Tetrakis(dimethylamido)hafnium adsorbed on a full inhibitor layer of bis(dimethylamino)dimethylsilane (bound by SiMe2(NMe2)2 → SiC4H12N* + C2H6N*; 1.3 per nm²) on clean (001) surface of C54-TiSi₂ (1.57 nm² cell) was studied in optB88-vdW//r2SCAN+rVV10 (remark: not checked against measurements; the slab has a lower form), where its molecular E_ads, negative for exothermic adsorption equals -0.89 eV.
Within optB88-vdW//r2SCAN+rVV10, HfCl4 adsorbed on a-WO₃ surface (4.1 OH nm⁻²) representing the native oxide of tungsten (1.46 nm² cell) (remark: not checked against measurements; one patch of a glass that a learned potential made) is found to have a molecular E_ads, negative for exothermic adsorption of -1.22 eV.
Within rev-vdW-DF2//r2SCAN+rVV10, SiHCl3 adsorbed on methylated amorphous SiO2 (a model of SiOCH), with 2.8 Si-CH3 and 1.4 OH per nm² (1.45 nm² cell) (remark: not checked against measurements; one patch of a glass that a learned potential made; the slab may have a lower form) is found to have a molecular E_ads, negative for exothermic adsorption of -0.46 eV.
Within r2SCAN+rVV10, bis(ethylcyclopentadienyl)ruthenium adsorbed on a full inhibitor layer of HCOOH (bound by HCOOH → CHO2* + ½ H2; 6.7 per nm²), less one molecule per cell, on pristine Cu(111) (1.48 nm² cell) (remark: not checked against measurements) is found to have a molecular E_ads, negative for exothermic adsorption of -0.97 eV.
Dichlorobis(cyclopentadienyl)hafnium adsorbed on a full inhibitor layer of bis(dimethylamino)dimethylsilane (bound by SiMe2(NMe2)2 → SiC4H12N* + C2H6N*; 1.3 per nm²), less one molecule per cell, on bare W(110) (1.48 nm² cell) was studied in r2SCAN+rVV10 (remark: not checked against measurements), where its molecular E_ads, negative for exothermic adsorption equals -2.02 eV.
Within optB88-vdW//r2SCAN+rVV10, tetrakis(dimethylamido)hafnium adsorbed on a full inhibitor layer of acetylacetone (enol) (bound by Hacac + OH* → C5H7O2* + H2O; 4.1 per nm²), less one molecule per cell, on amorphous MoO3 with 4.1 OH per nm² (a model of molybdenum's native oxide) (1.46 nm² cell) (remark: not checked against measurements; includes a rearrangement of the surface; one patch of a glass that a learned potential made; the inhibitor has turned some surface atoms into loose molecules, and may etch) is found to have a molecular E_ads, negative for exothermic adsorption of -1.38 eV.
Tricarbonyl(cycloheptatriene)molybdenum adsorbed on a full inhibitor layer of aniline (bound by aniline + OH* → C6H6N* + H2O; 4.5 per nm²) on amorphous Al₂O₃ surface with an OH density of 7.2 nm⁻² (1.11 nm² cell) was studied in optB88-vdW//r2SCAN+rVV10 (remark: not checked against measurements; one patch of a glass that a learned potential made; the slab has a lower form), where its molecular E_ads, negative for exothermic adsorption equals -0.74 eV.
Tricarbonyl(trimethylenemethane)ruthenium adsorbed on a full inhibitor layer of (dimethylamino)trimethylsilane (bound by SiMe3(NMe2) + H* → SiC3H9* + C2H7N; 2.5 per nm²), less one molecule per cell, on amorphous HfO₂ surface with an OH density of 6.7 nm⁻² (1.19 nm² cell) was studied in optB88-vdW//r2SCAN+rVV10 (remark: not checked against measurements; one patch of a glass that a learned potential made), where its molecular E_ads, negative for exothermic adsorption equals -0.97 eV.